First-principles data

KNiS2O8 (P-3) by r²SCAN+U → electron density of states mass 6.2 m_e, effective density of conduction states at 300 K 3.9e+20 per cm³, distance to the next conduction band of its spin 3.12 eV, hole mass 4.5 m_e, hole density of states mass 4.1 m_e, effective density of valence states at 300 K 2.1e+20 per cm³
TbK3Cl6 (P21/c) by r²SCAN+rVV10 → electron density of states mass 10 m_e, effective density of conduction states at 300 K 8e+20 per cm³, distance to the next conduction band 0.00 eV, hole mass 16 m_e, hole density of states mass 20 m_e, effective density of valence states at 300 K 2.3e+21 per cm³
U2Cs3SCl10 (I4/mmm) by r²SCAN+U → electron density of states mass 4.8 m_e, effective density of conduction states at 300 K 2.7e+20 per cm³, distance to the next conduction band of its spin 0.20 eV, distance to the conduction bottom of the other spin 1.00 eV, hole mass 20 m_e, hole density of states mass 9.2 m_e
Na3Al2As3 (Cmcm) by r²SCAN → electron density of states mass 0.51 m_e, effective density of conduction states at 300 K 9.2e+18 per cm³, distance to the next conduction band 0.09 eV, hole mass 0.99 m_e, hole density of states mass 1.1 m_e, effective density of valence states at 300 K 3e+19 per cm³
C16H12N2O3 (P-1) by r²SCAN+rVV10 → electron density of states mass 2.8 m_e, effective density of conduction states at 300 K 1.2e+20 per cm³, distance to the next conduction band 0.18 eV, hole mass 5.5 m_e, hole density of states mass 5.8 m_e, effective density of valence states at 300 K 3.5e+20 per cm³
C11H13NO4 (P-1) by r²SCAN+rVV10 → electron density of states mass 5.2 m_e, effective density of conduction states at 300 K 3e+20 per cm³, distance to the next conduction band 0.17 eV, hole mass 4.9 m_e, hole density of states mass 4.7 m_e, effective density of valence states at 300 K 2.6e+20 per cm³
bromotrifluoromethane (P21/c) by r²SCAN+rVV10 → electron density of states mass 3.7 m_e, effective density of conduction states at 300 K 1.8e+20 per cm³, distance to the next conduction band 0.10 eV, hole mass 8.8 m_e, hole density of states mass 14 m_e, effective density of valence states at 300 K 1.3e+21 per cm³
NaK5I6 (C2/m) by r²SCAN+rVV10 → electron density of states mass 0.33 m_e, effective density of conduction states at 300 K 4.8e+18 per cm³, distance to the next conduction band 1.26 eV, hole mass 2.3 m_e, hole density of states mass 3.6 m_e, effective density of valence states at 300 K 1.7e+20 per cm³
UO2Br2 (Pnma) by r²SCAN → electron density of states mass 29 m_e, effective density of conduction states at 300 K 3.9e+21 per cm³, distance to the next conduction band 0.00 eV, hole mass 1.3 m_e, hole density of states mass 1.8 m_e, effective density of valence states at 300 K 5.8e+19 per cm³
Mg2Fr2Te3 (C2/m) by r²SCAN+rVV10 → electron density of states mass 0.23 m_e, effective density of conduction states at 300 K 2.7e+18 per cm³, distance to the next conduction band 0.81 eV, hole mass 1.4 m_e, hole density of states mass 2.5 m_e, effective density of valence states at 300 K 1e+20 per cm³
TiCr2ZnO6 (R3) by r²SCAN+U → electron density of states mass 9.0 m_e, effective density of conduction states at 300 K 6.7e+20 per cm³, distance to the next conduction band of its spin 0.00 eV, distance to the conduction bottom of the other spin 0.01 eV, hole mass 5.6 m_e, hole density of states mass 5.8 m_e
CuSr2Li7N4 (Imm2) by r²SCAN → electron density of states mass 0.86 m_e, effective density of conduction states at 300 K 2e+19 per cm³, distance to the next conduction band 0.33 eV, hole mass 1.6 m_e, hole density of states mass 3.1 m_e, effective density of valence states at 300 K 1.4e+20 per cm³
Lu2CuB4O10 (P21/c) by r²SCAN → electron density of states mass 10 m_e, effective density of conduction states at 300 K 8.1e+20 per cm³, distance to the next conduction band of its spin 0.00 eV, distance to the conduction bottom of the other spin 3.62 eV, hole mass 40 m_e, hole density of states mass 21 m_e
TcYbSi2O7 (C2) by r²SCAN → electron density of states mass 13 m_e, effective density of conduction states at 300 K 1.2e+21 per cm³, distance to the next conduction band of its spin 0.55 eV, hole density of states mass 29 m_e, effective density of valence states at 300 K 3.8e+21 per cm³, distance to the next valence band of its spin 0.35 eV
SrCoP2O8 (P-1) by r²SCAN+U → electron density of states mass 6.9 m_e, effective density of conduction states at 300 K 4.6e+20 per cm³, distance to the next conduction band of its spin 0.60 eV, hole mass 8.0 m_e, hole density of states mass 6.5 m_e, effective density of valence states at 300 K 4.1e+20 per cm³
TlCr4VS8 (Cm) by r²SCAN → electron density of states mass 12 m_e, effective density of conduction states at 300 K 1e+21 per cm³, distance to the next conduction band of its spin 0.29 eV, hole mass 4.6 m_e, hole density of states mass 6.8 m_e, effective density of valence states at 300 K 4.4e+20 per cm³
TiY2Na3Te6 (C2/m) by r²SCAN+rVV10 → electron density of states mass 3.0 m_e, effective density of conduction states at 300 K 1.3e+20 per cm³, distance to the next conduction band of its spin 0.00 eV, hole mass 3.7 m_e, hole density of states mass 5.7 m_e, effective density of valence states at 300 K 3.4e+20 per cm³
Na3AlBr6 (Cmc21) by r²SCAN+rVV10 → electron density of states mass 0.39 m_e, effective density of conduction states at 300 K 6.2e+18 per cm³, distance to the next conduction band 1.01 eV, hole mass 6.5 m_e, hole density of states mass 7.1 m_e, effective density of valence states at 300 K 4.8e+20 per cm³
C14H8N4S2 (P21/c) by r²SCAN+rVV10 → electron density of states mass 3.2 m_e, effective density of conduction states at 300 K 1.4e+20 per cm³, distance to the next conduction band 0.00 eV, hole mass 2.0 m_e, hole density of states mass 4.6 m_e, effective density of valence states at 300 K 2.5e+20 per cm³
GdCd4O10B3 (Cm) by r²SCAN → electron density of states mass 0.40 m_e, effective density of conduction states at 300 K 6.4e+18 per cm³, distance to the next conduction band of its spin 1.84 eV, hole mass 2.9 m_e, hole density of states mass 3.4 m_e, effective density of valence states at 300 K 1.6e+20 per cm³
Ag2PHSe4 (P1) by r²SCAN → electron density of states mass 0.31 m_e, effective density of conduction states at 300 K 4.4e+18 per cm³, distance to the next conduction band 0.62 eV, hole mass 1.1 m_e, hole density of states mass 1.6 m_e, effective density of valence states at 300 K 5e+19 per cm³
copper(II) hexafluoroantimonate (P-1) by r²SCAN+rVV10 → electron density of states mass 22 m_e, effective density of conduction states at 300 K 2.5e+21 per cm³, distance to the next conduction band of its spin 2.16 eV, hole mass 18 m_e, hole mass within layers 12 m_e, hole density of states mass 14 m_e
Fe2TiV3P6O24 (P1) by r²SCAN+U → electron density of states mass 12 m_e, effective density of conduction states at 300 K 1.1e+21 per cm³, distance to the next conduction band of its spin 0.06 eV, distance to the conduction bottom of the other spin 1.01 eV, hole mass 6.0 m_e, hole density of states mass 4.2 m_e
K2UI4Br2 (C2/m) by r²SCAN+U → electron density of states mass 13 m_e, effective density of conduction states at 300 K 1.2e+21 per cm³, distance to the next conduction band of its spin 0.00 eV, hole mass 4.8 m_e, hole density of states mass 3.9 m_e, effective density of valence states at 300 K 2e+20 per cm³